Simulation summary

compound	space group	theory	remark	energy of mixing from VMn2Ga and VNi2Ga in the Fm-3m structure [meV/atom]
V2MnNi3Ga2	Pn-3m	BEEF-vdW	doubtful: it includes the strain energy of another functional's geometry	-6.511